Simulation summary

- wurtzite AlN (No. 186), calcium at the aluminum position paired with lithium at the aluminum position, minimum-energy configuration at every charge state: hybrid DFT (HSE06) (remark: its two charges lie on unlike sites or axes; not checked against measurements) transition level above the valence band top at a hydrostatic volume change of -1.5% (0/-2) 1.680 eV, transition level above the valence band top at a hydrostatic volume change of +1.5% (0/-2) 1.654 eV, transition level above the valence band top at -2% biaxial strain in the (001) plane (0/-2) 2.029 eV, transition level above the valence band top at +2% biaxial strain in the (001) plane (0/-2) 1.317 eV, transition level above the valence band top at -1% strain under uniaxial stress along [100] in the most favourable orientation (0/-2) 1.792 eV, transition level above the valence band top at +1% strain under uniaxial stress along [100] in the most favourable orientation (0/-2) 1.634 eV